Computed values

formula  space group  case  functional  remark  result
ordered Mg₀.₅Zn₀.₅SiP₂O₈  #12  -  r2SCAN meta-GGA  -  Si-site bond length averaged over the 6 nearest neighbours 1.783 Å
C14H16N2O6  P-1  at 4 GPa  MVS  doubtful  average electron effective mass 3.59 m₀
Y4Hf3Zr3O18  Cm  at 7.5 GPa  HSE06 hybrid DFT  -  calculated band gap 4.50 eV
AgCu2GaTe4  Pmm2  -  HSE06 hybrid DFT  -  mean density of states in a window of roughly ±0.4 eV centred on E_F 0.482 states/eV per atom
FeCo₂Ge  #123  -  DFT (PBEsol)  without LO-TO splitting  highest-frequency Γ mode without LO–TO splitting 292 cm^-1
Zr₃AlO  #63  under biaxial strain of +1.5% in the (001) plane  DFT (PBEsol)  -  cell volume per atom 17.1 Å³/atom
ZnAuAg₃  #1  -  PET-MAD-S 1.6 (machine-learned potential)  -  enthalpy of formation -0.05 eV/atom
RbLi₂BrCl₂  #71  uniaxial strain ε = +1.6% along [010]  r2SCAN+rVV10  -  average electron effective mass 0.40 m₀
GaAlN2  Cm  -0.8% biaxial strain in the (001) plane  r2SCAN meta-GGA  -  distance from aluminum to the furthest atom in its first coordination sphere 1.903 Å; perpendicular strain ε_⊥ along the (001) normal 0.573 %
Nb2MnIr3  Cmmm  spins 120° spiral  r2SCAN meta-GGA  -  mean density of states in a window of roughly ±0.4 eV centred on E_F 0.689 states/eV per atom; maximum atom-resolved spin moment 3.299 Bohr magnetons
MgNi₂Al  #123  -  TM  -  calculated band gap 0.00 eV
Mn₂NiIn₃  #123  -  MACE-MPA-0 (machine-learned potential)  -  elastic constant C44 53.15 GPa; ν_H 0.312; longitudinal wave speed c_L in a polycrystal 3.890 km s⁻¹; transverse wave speed c_T in a polycrystalline solid 2.034 km s⁻¹; elastic-constant Debye temperature T_D 262.6 K
Pd₂AuTl  #131  under 4 GPa pressure  DFT (PBEsol)  -  cell volume per atom 16.5 Å³/atom
Ag8In3Sb  R3m  -  HSEsol  -  calculated band gap 0.00 eV
BaTa₂S₆  #12  +2% (100) biaxial strain, out-of-plane dimension fixed  r2SCAN meta-GGA  -  average electron effective mass 0.87 m₀
RbAgHgTe2  I-4m2  -  HSE06 hybrid DFT  -  calculated minimum direct band gap 0.924 eV
NbCoCu4  F-43m  -1.5% biaxial strain in the (001) plane  r2SCAN+rVV10  doubtful: the average over energy may be far from the value at the Fermi level itself, and can even change the other way  mean density of states in a window of roughly ±0.2 eV centred on E_F 0.370 states/eV per atom
ordered Y₂Si₀.₅Ge₀.₅S  #65  -  OFR2  -  calculated band gap 0.00 eV
Al₂CuAgO₄  #187  -  DFT (PBEsol)  -  enthalpy of formation -2.11 eV/atom
Sr₂GeO₂Te₂  #12  -  DFT (PBEsol)  -  hole effective mass (harmonic mean over directions) 0.342 m₀
LaLuAl₂O₆  #155  -  DFT (PBEsol)  -  enthalpy of formation -3.39 eV/atom
Pb₂CdSnS₄  #166  -  r2SCAN meta-GGA  -  elastic constant C13 47.94 GPa; elastic constant C33 93.60 GPa; elastic constant C44 33.56 GPa; ν_H 0.315; longitudinal wave speed c_L in a polycrystal 3.880 km s⁻¹; transverse wave speed c_T in a polycrystalline solid 2.015 km s⁻¹
PbHgSeTe  #156  -  HSE06 hybrid DFT  -  calculated band gap 0.31 eV
Y6Ir3CoNi2Zn3  Imm2  -2.25% uniaxial strain along [001]  r2SCAN meta-GGA  -  distance from yttrium to the furthest atom in its first coordination sphere 3.544 Å